Simulation summary

thermal ALD of rhodium on Rh(111) with [RhCl(PF3)2]2 as the precursor and H2O as the co-reactant, doses: 10 Pa for 2 s then 100 Pa for 10 s, with 5 s purges by a mean-field microkinetic model on RPBE//rev-vdW-DF2 (worse than guessing on published processes) (remark: this model missed its lab check; unlimited, CVD-like growth from an endless supply of gas) => net number of Rh atoms deposited per unit area per cycle at 300 °C 0.73 atoms/nm², net number of Rh atoms deposited per unit area per cycle at 400 °C 0.64 atoms/nm²